DFT results

formula	functional	remark	fragmentation energy at 0 K [eV]
reaction SiCl2(NH3)⁺(g) → SiCl(NH3)⁺(g) + Cl(g)	ωB97M-V//ωB97X-D3(BJ)	not checked against measurements	2.70
the gas-phase dissociation BH2(vinyl)⁻ → BH(vinyl) + H⁻	ωB97M-V//ωB97X-D3(BJ)	not checked against measurements	3.92
gas-phase dissociation SiCl2(PMe3)⁻ → SiCl(PMe3) + Cl⁻	ωB97M-V//ωB97X-D3(BJ)	not checked against measurements	0.87
gas-phase dissociation AsH2(OiPr)⁻ → AsH2⁻ + OiPr	ωB97M-V//ωB97X-D3(BJ)	not checked against measurements; the ion is at best metastable	1.31
reaction ReOF3⁺(g) → ReF3(g) + O⁺(g)	ωB97M-V//ωB97X-D3(BJ)	not checked against measurements	10.02
the gas-phase dissociation WOF2⁺ → WF2⁺ + O	ωB97M-V//ωB97X-D3(BJ)	not checked against measurements	6.66
gas-phase bond cleavage in GeF2(NH2)⁻ yielding GeF(NH2) + F⁻	ωB97M-V//ωB97X-D3(BJ)	not checked against measurements	2.57
gas-phase dissociation HfCl2(OMe)2⁻ → HfCl(OMe)2⁻ + Cl	ωB97M-V//ωB97X-D3(BJ)	not checked against measurements	4.87